Crystal & System & Functional & Remark & Result \\
\hline
N-decorated O vacancy near the interface of amorphous HfO₂ on amorphous InGa₃Zn₂O₈ & at a depth of 1.4 Å in amorphous InGa₃Zn₂O₈ from interface 1 & HSE06 & one site in one model; the glass itself may hold the carrier; includes a wider rearrangement of the stack; this method missed its lab check & (+1/-1) charge transition level above the a-InGa₃Zn₂O₈ VBM 2.72 eV \\
interstitial B near the interface of amorphous Al2O3 on amorphous InGa3Zn2O8 & 1.4 Å into the amorphous InGa3Zn2O8 from interface 2, bonded to 4 O at charge +3, bonded to 1 Ga + 2 O at charge +1 & r²SCAN & one site in one model; a metastable level in HSE06; the glass itself may hold the carrier; includes a wider rearrangement of the stack; the defect moves or rebonds away from this site; the same calculation in HSE06 missed its lab check & (+2/+1) charge transition level above the a-InGa₃Zn₂O₈ VBM 0.45 eV \\